Simulation summary

PBEsol run on CoPd(11-20) surface in R-3m, 9.2 Å film finished: DOS within ~0.2 eV of E_F = 1.267 states/eV per atom, degree of spin polarisation around E_F = -70.87 %, largest on-site spin moment = 1.994 Bohr magnetons
PBE run on B32 NaTl(001) surface, 7.5 Å film (remark: doubtful) finished: DOS within ~0.2 eV of E_F = 0.582 states/eV per atom
revPBE+D3(BJ) run on CaC2-type LuC2 in I4/mmm finished: DOS within ~0.2 eV of E_F = 0.227 states/eV per atom, mean Fermi speed = 10.27 10⁵ m/s
PW91 run on TiSnSe4 in C2/m, nanosheet, 1 layer finished: DOS within ~0.2 eV of E_F = 0.214 states/eV per atom
LDA run on Al2Cu(001) surface in P2/m, 6.5 Å film finished: DOS within ~0.2 eV of E_F = 0.400 states/eV per atom
PBE run on PtPdSi2 in Pmn21, (100) surface, 7.1 Å film finished: DOS within ~0.2 eV of E_F = 0.367 states/eV per atom
PBEsol run on Ta2W2Mo3 in C2/m finished: DOS within ~0.2 eV of E_F = 0.436 states/eV per atom
PBEsol run on VMoC(100) surface in I-4m2, 6.2 Å film finished: DOS within ~0.2 eV of E_F = 0.902 states/eV per atom
BLYP run on TiN finished: DOS within ~0.2 eV of E_F = 0.425 states/eV per atom, mean Fermi speed = 6.909 10⁵ m/s
PBE run on LaSbTe(100) surface in P4/nmm, 10.9 Å film finished: DOS within ~0.2 eV of E_F = 0.442 states/eV per atom
LDA run on MnSiSb2(11-20) surface in P3m1, 8.1 Å film finished: DOS within ~0.2 eV of E_F = 0.619 states/eV per atom, degree of spin polarisation around E_F = -10.35 %, largest on-site spin moment = 3.638 Bohr magnetons
PBE+D3(BJ) run on Ce2Al2GeSi in Imm2 finished: DOS within ~0.2 eV of E_F = 2.108 states/eV per atom, degree of spin polarisation around E_F = 73.18 %, largest on-site spin moment = 0.679 Bohr magnetons
PBEsol run on TaNb2N3(11-20) surface in P-6m2, 5.9 Å film finished: DOS within ~0.2 eV of E_F = 0.617 states/eV per atom
PBE run on TiTaSi4(010) surface in Amm2, 5.3 Å film finished: DOS within ~0.2 eV of E_F = 0.633 states/eV per atom
LDA run on VBC in P-6m2 finished: DOS within ~0.2 eV of E_F = 0.640 states/eV per atom, mean Fermi speed = 4.421 10⁵ m/s
PBEsol run on HfTaSi2(11-20) surface in R-3m, 3.7 Å film finished: DOS within ~0.2 eV of E_F = 0.522 states/eV per atom
PBEsol run on LaSe, thin (110)-oriented layer, about 8 Å thick finished: DOS within ~0.2 eV of E_F = 0.637 states/eV per atom
PBE run on FeMoAs2 in Pmn21 finished: DOS within ~0.2 eV of E_F = 0.583 states/eV per atom, degree of spin polarisation around E_F = -56.08 %, largest on-site spin moment = 1.933 Bohr magnetons
optB88-vdW run on MgPb3(11-20) surface in P-6m2, 7.0 Å film (remark: doubtful) finished: DOS within ~0.2 eV of E_F = 0.488 states/eV per atom
WC run on TiSi in Cmmm, (100) surface, 10.9 Å film finished: DOS within ~0.2 eV of E_F = 0.643 states/eV per atom
LDA run on Sn in P63/mmc (remark: doubtful) finished: DOS within ~0.2 eV of E_F = 0.037 states/eV per atom
PBE run on PdNiGe2(010) surface in P21/m, 5.3 Å film finished: DOS within ~0.2 eV of E_F = 0.439 states/eV per atom
RPBE run on AuCuSn2(10-10) surface in P-3m1, 14.7 Å film (remark: doubtful) finished: DOS within ~0.2 eV of E_F = 0.433 states/eV per atom
rVV10 run on NiSi(001) surface in Pmmn, 9.4 Å film finished: DOS within ~0.2 eV of E_F = 0.447 states/eV per atom
r2SCAN+rVV10 run on TiNiGe2 in Pmn21 finished: DOS within ~0.2 eV of E_F = 0.435 states/eV per atom
r²SCAN run on Ti3MoSi2C6(100) surface in C2, 14.5 Å film finished: DOS within ~0.2 eV of E_F = 0.294 states/eV per atom
WC run on CoNi3(0001) surface in P63/mmc, 4.0 Å film finished: DOS within ~0.2 eV of E_F = 1.526 states/eV per atom, degree of spin polarisation around E_F = -75.42 %, largest on-site spin moment = 1.835 Bohr magnetons
r²SCAN run on Ti2CN(11-20) surface in R-3m, 4.5 Å film finished: DOS within ~0.2 eV of E_F = 0.380 states/eV per atom
PBE run on Mg3La in Fm-3m finished: DOS within ~0.2 eV of E_F = 0.483 states/eV per atom, mean Fermi speed = 5.835 10⁵ m/s
rVV10 run on HfN in P63/mmc, (10-10) surface, 13.6 Å film finished: DOS within ~0.2 eV of E_F = 0.338 states/eV per atom
PBEsol run on Mn3Ir(10-10) surface in P63/mmc, 4.5 Å film (remark: doubtful) finished: DOS within ~0.2 eV of E_F = 1.509 states/eV per atom
revPBE run on Ta2AsP(11-20) surface in P-6m2, 10.0 Å film finished: DOS within ~0.2 eV of E_F = 0.530 states/eV per atom